First-principles data

## gaseous BMe(NEt2), name: (diethylamido)(methyl)boron
ωB97X-D3(BJ) results
Hirshfeld charge on B: 0.06 e
Hirshfeld partial charge on the methyl (Me) ligand: -0.07 e
Hirshfeld charge of the diethylamido group: 0.02 e
net Hirshfeld spin population at the B site: 0.75
Hirshfeld spin population on CH₃: 0.12
net Hirshfeld spin of the N(C2H5)2 fragment: 0.13